{"compound": "Ba(IO3)2·H2O", "space_group": "C2/c", "method": "BLYP", "ΔE_f [eV per atom]": -0.99, "observed": "formation enthalpy = -1337 kJ/mol for Ba(IO3)2(H2O) (monoclinic, 298 K)"}